DFT results

S (space group Cc)
functional: r2SCAN+rVV10
ΔE$_{hull}$: 84 meV per atom
cohesive energy per atom: 2.99 eV/atom
ρ: 1.78 g/cc
experiment: S (Fddd): cohesive energy = 66 kcal/mol (heat of sublimation); S (S8 molecular solid, Fddd): density = 2.07 g/cm³ (298 K)